Crystal  Space group  System  Method  Remark  Result
gaseous SiH2(AsH3)  -  name: (arsine)dihydridosilicon  CCSD(T)//ωB97X-D3(BJ)  not checked against measurements  IP_vert 8.08 eV; adiabatic ionization energy (rearranged cation) 7.10 eV
2H-WS₂:Ta (P63/mmc, 12.5% W-site substitution, [Ta] = 2.3×10²¹ cm⁻³)  -  bulk layered material, ordered neutral dopants, lattice constants fixed at pristine r2SCAN+rVV10 values, SOC neglected  HSE06 on r2SCAN+rVV10 geometries  not checked against measurements  E_VBM − E_F (pristine host, rigid bands, equal hole concentration) 0.745 eV; N(E_F) of the undoped host with rigid bands at the same hole concentration 9.6e+21 per eV per cm³
HfO₂:Sr (Pca2₁, 6.25% cation-site substitution, 3.12% of O sites vacant for charge balance)  -  (111) film, 0% epitaxial strain, one Hf₃₀Sr₂O₆₂ SQS supercell  r²SCAN  not checked against measurements  average low-frequency dielectric constant at constant strain 22.0; static dielectric constant normal to the film at fixed strain 22.9; mean optical dielectric constant 4.60; low-frequency dielectric constant along [100], the long axis, at constant strain 20.3; strain-clamped static dielectric constant ε_bb 22.4; static dielectric constant parallel to the polarization axis c at constant strain 23.2
LaRhSn  P-62m  r2SCAN structure  HSE06 + Boltzmann transport with a constant relaxation time  the same calculation in r2SCAN missed its lab check on Hall coefficients for a constant mean free path  low-field ordinary Hall constant at 295 K for a field applied along the a direction (positive if hole-like) -2.23 ×10⁻¹⁰ m³/C; ordinary weak-field Hall coefficient at 295 K with the field along the c axis (negative for electron-like carriers) 7.66 ×10⁻¹⁰ m³/C; orientation-averaged normal Hall coefficient at 295 K (low field, negative for n-type conduction) 1.07 ×10⁻¹⁰ m³/C